With mTASK, we obtain for magnesium metagermanate ilmenite (+1% uniaxial strain along [0001]) a me* of 0.41 m0.

With PBEsol, we obtain for BaHSeI (P6_3mc, No. 186) (on the lattice of BaHSI) a me* of 0.73 m0.

With SOGGA, we obtain for RbBrF2 (R-3m, No. 166) a me* of 1.07 m0.

With r2SCAN, we obtain for NaSrRhF6 (P312) (+2.4% biaxial strain in the (0001) plane) (remark: doubtful) a me* of 5.04 m0.

With r2SCAN, we obtain for TiGa4O8 (C2/m, No. 12) (at 6 GPa) (remark: doubtful) a me* of 1.33 m0.

With PBEsol, we obtain for Cd3GeS3Te (Amm2, No. 38) (-4.5% biaxial strain in the (001) plane, other dimensions held) a me* of 0.28 m0.

With r2SCAN, we obtain for TlKI2 (R-3m, No. 166) (at 4 GPa) a me* of 0.37 m0.

With PBEsol, we obtain for TlLaSe2 (R-3m, No. 166) a me* of 1.02 m0.

With PBEsol, we obtain for Ba2SnTe3 (C2/c) (+1.5% biaxial strain in the (001) plane, other dimensions held) (remark: doubtful) a me* of 0.55 m0.

Calculations on alpha-dimagnesium tricarbide (at 12 GPa) with AM05 yield a me* of 0.44 m0.

With optPBE-vdW, we obtain for Li2TeS4 (I-42m, No. 121) a me* of 1.57 m0.

Calculations on C4H8N10O8 (P-1, No. 2) with HSE06+D3(BJ) (remark: doubtful: the cell isn't fully relaxed) yield a me* of 4.61 m0.